formula; space group; functional; result
Ag5ZnAl6; C2/m; r2SCAN; "Re(ε) at 633 nm -18; absorptive part ε_2 of the complex permittivity for 633 nm light 19"
Mn4Rh2As3; Amm2, orthorhombic; r2SCAN; "d_NN(Mn–As) 2.43 Å; d_NN(Rh–As) 2.45 Å"